Calculated properties

crystal, system, theory, remark, thermodynamic energy threshold E_thr at 0 K [eV]
the gas-phase ion-pair formation e⁻ + Ni(vtms)(CO)2 → Ni(CO)2⁻ + SiMe3(vinyl)⁺ + e⁻, vtms: vinyltrimethylsilane, r²SCAN-D4//ωB97X-D3(BJ), not checked against measurements; the double hybrid and the other functionals disagree, 9.76